Computed values

CaTa4VO12 (P1) / r2SCAN+U / enthalpy of formation -3.14 eV atom⁻¹
K₂Pd₃S₄ (No. 70) / HSE / computed band gap 2.18 eV